DFT results

AM05 predicts that Sr₂Cu₂OSeF₂ in P4mm, tetragonal has a mean electron mass of 0.26 m_e. LDA gives a two-dimensional (2D) nanosheet of HfSSe in Cm, monoclinic (2 layers) an electron affinity of 5.41 eV. rev-vdW-DF2 predicts that TaW₃Se₅Te₃ in P3m1, trigonal has a density of states within about 0.4 eV of the Fermi level of 0.265 states/eV per atom. HSE gives Pt substituting for Pd (next to 5 Mn and 9 Pd) in Mn₂Pd₃ in I4/mmm, tetragonal (16.7% Pt) (remark: not the ground state; doubtful: the cells may differ in a second way, such as a distortion that only some of them made, so their differences needn't come from the stated change) a density of states within about 0.4 eV of the Fermi level of 0.257 states/eV per atom and a spin polarisation near the Fermi level of -14.96 %. r2SCAN+SOC gives Si substituting for As (site 5 of 6) in Ga5BAs6 in P1 (1 in 24) (remark: doubtful: it includes the strain energy of another functional's geometry) a substitution energy of 0.94 eV. r²SCAN gives a neutral C vacancy (site 2 of 2) in TaV₅C₆ in C2/m, monoclinic (36-atom cell) a density of states within about 0.4 eV of the Fermi level of 0.524 states/eV per atom. r2SCAN-L predicts that a (001) slab of MgPd₂Ag₆ in C2/m, monoclinic (18.0 Å film) has a computed band gap of 0.00 eV. PET-OMAD-S (machine-learned potential) predicts that a (001) slab of KInS in Cmcm, orthorhombic (15.0 Å film) has a surface energy of 0.25 J/m2.